| Compound | Space group | System | Theory | Remark | Result |
|---|---|---|---|---|---|
| the gas-phase silylation IrH(CO)4 + Si2H6 → Ir(SiH3)(CO)4 + SiH4 | - | - | CCSD(T)//ωB97X-D3(BJ) | not checked against measurements | molar reaction enthalpy ΔrH at T = 298 K -40.0 kJ/mol |
| amorphous HfO2 surface bearing 6.7 OH groups per nm² | - | reaction O-H* + GaMe3 → O-GaMe2* + CH4 (GaMe3 = trimethylgallium), 1.19 nm² cell | r2SCAN+rVV10 | not checked against measurements; one patch of a glass that a learned potential made | ΔEr for forming the adsorbed products from the non-interacting reactants -2.41 eV; ΔE, separated reactants → separated products -2.20 eV; E_des of the gaseous product 0.21 eV |
| amorphous InGaZnO4 containing an F_i defect | - | at a site where it rests at charge -1 as a fluoride ion, with F bonded to Zn at 1.98 Å, In at 2.23 Å, Zn at 2.36 Å, Zn at 2.39 Å, Fermi level at the conduction band minimum, against ½F2 | r2SCAN meta-GGA | a learned potential made the glass; not checked against measurements; one site in one model; includes a lasting rearrangement of the glass | E_f (q = -1) -3.34 eV |
| amorphous In2O3 | - | O atom (bonded to 3 In; 2.81 Å from the defect) at interstitial H (charge -1; as a hydroxyl; nearest metals In at 2.6 Å, In at 2.7 Å, In at 3.0 Å, In at 3.1 Å and In at 3.2 Å) | r2SCAN meta-GGA | such values missed their lab check; a learned potential made the glass; it may ionize in a larger cell; metals trap two of the electrons, and in HSE06 such forms are almost never as stable as charge +1; includes a lasting rearrangement of the glass | oxygen-17 quadrupolar coupling C_Q 5.31 MHz; EFG asymmetry parameter η 0.46 |
| isolated system of one neutral phosphorus atom and one neutral titanium atom | - | lowest electronic state found, relative to the separate atoms | scalar-relativistic r2SCAN | not checked against measurements; r2SCAN's free Ti atom has a configuration that isn't the lowest in CCSD(T) | interatomic potential energy U(r) at r = 1.4 Å 10.03 eV; interatomic potential energy U(r) at r = 1.5 Å 5.519 eV; interatomic potential energy U(r) at r = 1.6 Å 2.082 eV; interatomic potential energy U(r) at r = 1.8 Å -1.635 eV; interatomic potential energy U(r) at r = 2 Å -2.821 eV |
| CoSi2 | - | A-type step on the (111) surface, fluorite structure, unreconstructed, terrace ending in a whole Si-Co-Si layer, one layer high, from the vicinal (112) surface with terraces 8.7 Å wide, lowest-energy edge termination in PBEsol at midway chemical potentials, whose least coordinated atom is Si with 5 neighbours, with 1 more Si atom per period than the crystal and its terraces would have | DFT (PBEsol) | the same calculation in r2SCAN+rVV10 missed its lab check | step energy per repeat unit at the midpoint of the pure-element chemical potential limits 832 meV; step line energy at the midpoint of the chemical potential range bounded by the pure elements 221.4 meV/Å; cobalt-rich step-edge formation energy per repeat (μ_Co at its pure-element value) 1270 meV; silicon-rich step-edge formation energy per repeat (μ_Si at its pure-element value) 394 meV |
| Zr-doped 180° (100) domain wall (Zr on the Hf site) in the polar orthorhombic Pca2_1 phase of HfO2 | - | with the tetragonal pattern kept and the polar layers in register, charge 0, defect at (0, 0, 0) of the non-polar parent's cell, one defect per 51 Å² of wall | r2SCAN+rVV10 | not checked against measurements; the fixed cell favours places midway through a step | defect binding energy at the domain wall, where positive values favour binding 0.008 eV |
| O_i in a-In-Ga-Zn-O (In:Ga:Zn = 10:1:1) | - | at a site where it rests at charge 0 as a peroxide ion, with O bonded to In at 2.09 Å, In at 2.24 Å, and O bonded to Zn at 2.06 Å, In at 2.14 Å | HSE06 hybrid DFT | a learned potential made the glass; not checked against measurements, and a related check on crystals missed; a single hole may be bound too weakly; one site in one model; a lower form of another sort isn't counted | correlation energy U -1.02 eV |
| B1-phase AlN with Sc occupying 58.3% of cation sites | - | stress-free, one quasi-random Sc28Al20N48 cell | DFT (PBEsol) | - | unit-cell edge length a 4.317 Å |
| bare Mo(110) versus amorphous SiO2 with 4.1 OH per nm² | - | initial uptake of tris(tert-butoxy)(hydroxy)silane with no inhibitor, precursor at 10 Pa | transition-state theory on optB88-vdW//r2SCAN+rVV10 (no better than guessing on published processes) | r2SCAN+rVV10 missed its lab check on sticking probabilities; first steps on ideal surfaces, not a film's selectivity; one patch of a glass that a learned potential made; the limits are for a further step that takes 1 s or no time; the slab has a lower form; this approach missed its lab check on selectivity | lower bound on log10 of the ratio of uptake rates, Mo(110) to SiO2, at 250 °C 0.0; lower bound on log10 of the ratio of uptake rates, Mo(110) to SiO2, at 350 °C 2.9; upper limit of the log10 uptake-rate ratio Mo(110)/SiO2 at 250 °C 3.9; upper limit of the log10 uptake-rate ratio Mo(110)/SiO2 at 350 °C 4.6 |
| Lu3Ir | Pnma | r2SCAN structure, axes c < a < b | DFT (PBEsol) | - | Sharvin conductance per unit area through the (001) plane 0.289 ×10¹⁵ S/m²; Sharvin conductance per unit area through the (100) plane 0.267 ×10¹⁵ S/m²; Sharvin conductance per unit area through the (010) plane 0.275 ×10¹⁵ S/m²; Sharvin conductance per unit area through the (110) plane 0.270 ×10¹⁵ S/m²; Sharvin conductance per unit area through the (101) plane 0.271 ×10¹⁵ S/m²; Sharvin conductance per unit area through the (011) plane 0.285 ×10¹⁵ S/m² |
| monoclinic ZrO2 | P21/c | vacancy of O next to a vacancy of O, charge +1, spin 1/2, on the O site with 4 Zr at a mean 2.21 Å and the O site with 3 Zr at a mean 2.09 Å, about C1 symmetry, nucleus: Zr with 7 O at 2.06 to 2.27 Å, 3.41 Å from the atom with the most spin | PBEsol on HSE06 geometries | hardly checked against measurements for such a metal; much of the isotropic part may be the PAW potential's error; the isotropic part is numerically unsure by about 3 MHz; the orbital term is left out, and may be large; the isotropic part lacks core polarization | ⁹¹Zr isotropic hyperfine coupling constant -6.74 MHz |
| β-Si3N4(0001) slab with 6.0 NH2 and 6.0 NH surface sites per nm² | - | reaction N-SiH2I* + NH2 → N-SiHI* + NH3 (hydrogen abstraction by a radical; following N-H* + SiH2I2 → N-SiH2I* + HI; the grafted Si is bonded to one NH of the surface), 1.50 nm² cell | r2SCAN+rVV10 | - | vacuum-referenced highest occupied level of the unreacted slab -4.80 eV; slab ε_LUMO referenced to the vacuum level (before reaction) -0.94 eV; outward dipole change Δμ per cell (TS − initial surface) 0.18 e Å |
| H loss from cyclo[CCH2CH2CHCHCH2CH2CH]* to the surface, giving cyclo[CCH2CH2CCHCH2CH2CH]* + H*, on Ir(211) | - | - | r2SCAN+rVV10//rev-vdW-DF2 | not checked against measurements | reaction energy relative to isolated adsorbed species, without coadsorbate interactions -0.35 eV |
| wurtzite AlN | P63mc | interstitial B, in the lowest form on its migration path | r2SCAN meta-GGA | not checked against measurements | trace of the relaxation volume tensor for q = +3, EF at the VBM 9.1 Å^3; ΔV_rel (q = +3, EF = EC) 29.4 Å^3 |
| Rh2Sb | Pnma | r2SCAN structure, axes b < a < c | r2SCAN + spin-orbit coupling | - | ρ₀λ product along a (constant mean free path approximation) 29.4 ×10⁻¹⁶ Ω m²; ρλ along the b axis at constant λ 22.2 ×10⁻¹⁶ Ω m²; ρλ along the c axis at constant λ 18.4 ×10⁻¹⁶ Ω m²; ρλ product (constant mean free path, from the direction-averaged conductivity) 22.5 ×10⁻¹⁶ Ω m² |
| isolated system of one neutral helium atom and one neutral calcium atom | - | lowest electronic state found, head-on collision, by centre-of-mass energy | scalar-relativistic CCSD(T) | not checked against measurements | minimum approach distance at an energy of 1 eV 1.898 Å; minimum approach distance at an energy of 3 eV 1.511 Å; minimum approach distance at an energy of 10 eV 1.175 Å; minimum approach distance at an energy of 30 eV 0.862 Å; minimum approach distance at an energy of 100 eV 0.558 Å; minimum approach distance at an energy of 300 eV 0.3672 Å |
| splitting of RhCl(PF3)2* into RhCl(PF3)* and PF3* on the (111) face of rhodium with preadsorbed silicon at 10.2 × 10¹⁴ cm⁻² | - | 1.57 nm² cell | rev-vdW-DF2 | this method missed its lab check on clean surfaces' barriers; the surface itself rearranges; only an estimate, as no saddle converged; the clean surface's value is doubtful | ΔEa,app (covered − clean), with gas-phase reference states -0.10 eV |
| Cr migration along the Σ9 (221)[1-10] symmetrical tilt grain boundary in fcc Au | - | - | DFT (PBEsol) | the same calculation in r2SCAN missed its lab check; may depend on the cell's width | activation energy difference relative to bulk diffusion, along the easiest direction -0.43 eV; activation energy of the triple product sδD_gb minus that of bulk diffusion (easiest direction) -0.43 eV |
| gas-phase DEA reaction RhOBr + e⁻ → RhBr⁻ + O | - | - | B2GP-PLYP-D3(BJ)//ωB97X-D3(BJ) | not checked against measurements | thermodynamic threshold (T = 0 K) 2.37 eV |
| adsorbed iridium cluster of 6 atoms on single-layer MoSe2 | - | lowest form found, unreacted with the surface | r2SCAN+rVV10 | this method missed its lab check; rests on an intact structure that is metastable against reacting with the surface | cluster binding energy per atom vs. separated adatoms on the surface (positive = bound) 1.81 eV; E_(N−1) + E1 − EN (adsorbed clusters and isolated adatom) 2.60 eV; dissociation energy into adsorbed 4-atom and 2-atom clusters 4.52 eV |
| isolated system of one neutral vanadium atom and one neutral arsenic atom | - | lowest electronic state found, relative to the separate atoms | scalar-relativistic CCSD(T) | not checked against measurements | interatomic potential energy U(r) at r = 2 Å -1.713 eV |
| gas-phase dissociative ionization e⁻ + Ta(vinyl)F4 → Ta(vinyl)F3 + F⁺ + 2 e⁻ | - | - | ωB97M-V//ωB97X-D3(BJ) | not checked against measurements | thermodynamic threshold (T = 0 K) 23.49 eV |
| W substituting for Mo at the (112)[1-10] symmetric tilt grain boundary in C11b MoSi2 | - | 2.44 solute atoms per nm² | r2SCAN + Landauer transport | this method missed its lab check on pure metals' clean boundaries; the solute hardly binds there; the solute's site lies off the boundary plane; may not be converged; sensitive to the cell, as the crystal has few channels | solute contribution to the specific grain boundary resistance 0.1 fΩ m²; areal resistance 14.9 fΩ m²; average reflection probability R 65.9 %; specific Landauer conductance (per unit area) 0.04426 ×10¹⁵ S/m² |
| gaseous AlH2(acac) | - | 10 Pa in 100 Pa of N2, acac: acetylacetonate | unimolecular rate theory on ωB97M(2)//PBE0-D3(BJ) | the same calculation in ωB97M-V missed its lab check on main-group rates | log₁₀ of the overall single-step unimolecular decomposition rate (s⁻¹) at 100 °C -15.9; log₁₀ of the overall single-step unimolecular decomposition rate (s⁻¹) at 200 °C -9.8; log₁₀ of the overall single-step unimolecular decomposition rate (s⁻¹) at 300 °C -5.8; log₁₀ of the overall single-step unimolecular decomposition rate (s⁻¹) at 400 °C -3.0; onset temperature of one-step unimolecular decomposition, criterion k_tot = 0.01 s⁻¹ 445 °C |
| the gas-phase reaction V(NMe2)4 + HF → VF(NMe2)3 + HNMe2 | - | - | transition-state theory on ωB97M(2)//PBE0-D3(BJ) | not checked against measurements; the reactants first form a complex; the barrier from the reactants' complex may be much higher | log10 of the pseudo-first-order rate coefficient (s⁻¹) at 200 °C under 100 Pa of the co-reactant 6.1; log10 of the pseudo-first-order rate coefficient (s⁻¹) at 300 °C under 100 Pa of the co-reactant 5.5; log10 of the pseudo-first-order rate coefficient (s⁻¹) at 400 °C under 100 Pa of the co-reactant 5.1 |
| an isolated pair of neutral Sc and Bi atoms | - | lowest electronic state found, spin-unrestricted | scalar-relativistic ωB97M-V | unlike r2SCAN's | difference between the numbers of majority- and minority-spin electrons at 1.6 Å 0.00 |
| Si(100)-(2×1) slab with one OH at the same end of every dimer in a row and one H at the opposite end | - | surface Si atom (bonded to H and 2 Si, and to F of the adsorbate; 1.5 Å below the adsorbate-free surface's top heavy atom) beside reacted F2 (split into 2 × F (on Si)), coverage 0.85 per nm² | r2SCAN on r2SCAN+rVV10 geometries | other products may be lower | ground-state QTAIM charge of Si 1.39 e; Si Bader charge (core-hole state, incl. hole charge) 0.52 e |
| In-Ga-Zn oxide (amorphous, 4:2:3 metal atomic ratio) | - | O atom (bonded to 4 In; 3.86 Å from the defect) at interstitial H (charge -1; as a hydroxyl; nearest metals Zn at 2.5 Å, In at 2.5 Å, In at 2.5 Å, In at 2.7 Å and Zn at 2.9 Å) | r2SCAN meta-GGA | not checked against measurements; a learned potential made the glass; it may ionize in a larger cell; metals trap two of the electrons, and in HSE06 such forms are almost never as stable as charge +1; without the cell's charged background, about 0.2 eV higher per unit of positive charge; with the core hole its sign may differ | initial-state O 1s core-level binding energy shift relative to the O average in the defect-free film -0.07 eV; initial-state contribution to the O 1s binding energy shift, referenced to the same atom with no defect present 0.04 eV |
| gas-phase reaction Sn(dmamp)2 + H2O → Sn(OH)(dmamp) + Hdmamp | - | dmamp: 1-dimethylamino-2-methyl-2-propoxo | PBE0-D3(BJ) | not checked against measurements; the saddle lies below the separated products; the barrier from the reactants' complex may be much higher | HTS − ΣH(separated reactants) at 298 K, one step 31.6 kJ/mol; ΔS^‡ of the elementary step at 298 K and 1 bar, vs. separated reactants -161 J/(mol K) |
| ionization equilibrium [TeO(OH)5]⁻ ⇌ H⁺ + [TeO2(OH)4]²⁻ in water | - | - | r2SCAN-D4/SMD//B3LYP-D4 with no outer waters and a literature proton hydration energy | the same calculation in ωB97M-V/SMD missed its lab check; the method's mean absolute error on like measurements is 4.0 log units | negative base-10 logarithm of the acid dissociation constant at 25 °C 15.8 |
| V_O near the a-HfO2/a-In3GaZn2O8 interface | - | 0.7 Å into the amorphous In3GaZn2O8 from interface 2, at a site bonded to 1 Hf + 3 In | HSE06 hybrid DFT | one site in one model; not converged with the cell's size; a lower structure may be missing; this method missed its lab check | effective correlation energy U_eff at charge state +1 -0.87 eV |